| formula | space group | functional | wavenumber of the lowest-lying optical phonon at the Brillouin zone centre (negative if imaginary) [cm-1] |
|---|---|---|---|
| Na<sub>3</sub>H<sub>2</sub>F | Immm | PET-MAD-S 1.6 (machine-learned potential) | 147.1 |